compound	symmetry	case	theory	remark	γ_surf [J/m2]
ScPt2Zn	P63/mmc	(11-20) surface, 10.6 Å film	MS-B86bl	doubtful: it includes the strain energy of another functional's geometry	1.5
MgZn2-type LuRe₂(101̄0)	-	4.6 Å film	PBEsol	-	2.7
GaIr₂Ni₅(110)	Fmmm	4.2 Å film	PBEsol	-	2.2
AlB2-type BaGa₂(112̄0)	-	13.1 Å film	HSE06	doubtful: it includes the strain energy of another functional's geometry	0.9
PdCu3	I4/mmm	(100) surface, 9.2 Å film	LDA	doubtful: it includes the strain energy of another functional's geometry	2.0
Pd₃Ti(100)	I4/mmm	9.7 Å film	EAM (force field)	-	1.6
Au₅Y₃(101̄0)	P6̄2m	18.9 Å film	r2SCAN+SOC	doubtful: it includes the strain energy of another functional's geometry	1.3
Cu₂MgZn₄(101)	I4/mmm	7.7 Å film	PBEsol	-	1.3
Mg2HgZn2Te5	Imm2	(100) surface, 6.7 Å film	HISS	doubtful: it includes the strain energy of another functional's geometry	0.3
AgCu4Zn5	P4/mmm	(110) surface, 4.0 Å film	r²SCAN	-	1.2
MgPt₂Ta(110)	P4/mmm	6.1 Å film	MACE-MPA-0 (machine-learned potential)	-	1.7
Zr2AuAg	I4/mmm	(100) surface, 4.2 Å film	PET-MAD-S 1.6 (machine-learned potential)	-	1.5
GePtSn(110)	F4̄3m	6.6 Å film	WC	doubtful: it includes the strain energy of another functional's geometry	0.8
CdGaNO(100)	Pca2₁	11.6 Å film	LDA	doubtful: it includes the strain energy of another functional's geometry	1.4
Cl₅Cs₂MoO(100)	I4mm	3.6 Å film	MACE-MPA-0 (machine-learned potential)	-	0.1
BeHg5Te6	Cm	(010) surface, 6.7 Å film	BLYP	doubtful: it includes the strain energy of another functional's geometry	0.0
AgAu₄Cu₃Sn₄(010)	C2/m	19.6 Å film	r2SCAN+D3(BJ)-ATM	-	1.0
Ti3WNi2	P4/mmm	(110) surface, 6.6 Å film	PET-OMat-S (machine-learned potential)	-	2.1
Zr6Ti12O	R-3m	(11-20) surface, 9.0 Å film	MACE-MPA-0 (machine-learned potential)	-	1.7
AlGaInSb₃(010)	Amm2	8.7 Å film	r²SCAN	doubtful: it includes the strain energy of another functional's geometry	0.4
Rh3Al4	R-3m	(0001) surface, 6.7 Å film	r²SCAN	-	1.7
Zr6NbRh5	Immm	(001) surface, 20.6 Å film	HISS	doubtful: it includes the strain energy of another functional's geometry	1.6
PdS₂V(112̄0)	P6̄m2	4.6 Å film	PBEsol	-	1.2
rock-salt CTh(001)	-	5.3 Å film	r2SCAN+SOC	-	0.8